We ran r2SCAN+D3 on yttrium dialuminide (YAl₂) (space group Fd3̄m, cubic) and found that its bulk modulus K is 88 GPa. As measured, it has a bulk modulus of 80 GPa.